First-principles data

r2SCAN+rVV10 gives NaGaSnP2 (space group R3m) a formation energy per atom of -0.40 eV/atom. r2SCAN+rVV10 predicts that Cs2C14As3 (space group #2) has a formation energy per atom of -0.12 eV/atom. r²SCAN gives TaWC (space group #129) a formation energy per atom of -0.46 eV/atom. r2SCAN+rVV10 gives Ca2Ag2Bi2Ge2(OH)2Se7 (space group #11) a formation energy per atom of -0.90 eV/atom. r²SCAN predicts that InAs (space group #136) has a formation energy per atom of -0.32 eV/atom. Experiment gives InAs (F-43m) a formation enthalpy of -58.6 kJ/mol (298 K). r2SCAN+rVV10 predicts that CsNb4Si4Sb4 (space group #65) has a formation energy per atom of -0.41 eV/atom. r2SCAN+rVV10 predicts that Ta7Se2S (space group P4/nmm) has a formation energy per atom of -0.53 eV/atom. r2SCAN+U+rVV10 predicts that Ti3W(PO4)6 (space group #146) has a formation energy per atom of -2.66 eV/atom. r²SCAN predicts that Cs2Ca2(SO4)3 (space group #198) has a formation energy per atom of -2.27 eV/atom. r²SCAN gives CuSO3F (space group #12) a formation energy per atom of -1.25 eV/atom. r2SCAN+U predicts that BeCo2Al6O12 (space group #164) has a formation energy per atom of -2.98 eV/atom. r²SCAN gives Sc3Ta2TlB8Bi (space group P3m1) a formation energy per atom of -0.74 eV/atom. HSE predicts that triclinic CaGe2O5 has a formation energy per atom of -2.15 eV/atom. HSE06+D3 predicts that BaAgCuTe2 (space group #156) has a formation energy per atom of -0.85 eV/atom. r²SCAN gives RhIr (space group #187) (no spin) a formation energy per atom of 0.04 eV/atom. r²SCAN gives W2Ni7Pd (space group #12) a formation energy per atom of -0.03 eV/atom.